First-principles data

rhombohedral Bi$_2$Se$_3$, 2D slab, 2-layer-thick film | PBE+D3(BJ) | cleavage energy E$_{cl}$ 0.41 J m⁻²
Ag (R$\bar{3}$m, No. 166), (0001) surface plane, slab thickness = 7.3 Å | GGA-PBEsol (remark: doubtful: the k-mesh, or the interpolation on it, may be too coarse) | vacuum work function 4.75 eV [measured: Ag (phase not stated): work function = 4.3 eV (in vacuum)]
1T-FeCl$_2$ (P$\bar{3}$m1, No. 164), 2D slab, 2-layer-thick film | DFT-LDA | net magnetic moment μ 1.33 Bohr magnetons per atom
Y$_2$Sc$_3$N$_5$ (C2/m, No. 12), Zr dopant on an Y site, Zr doping level: 25% | GGA-PBEsol | lattice parameter a 10.27 Å | cell parameter along the b axis 4.610 Å | length of lattice vector c 7.261 Å | mean distance between the dopant and its 6 nearest neighbours 2.251 Å | ΔV/V (per-atom volumes) -2.391 %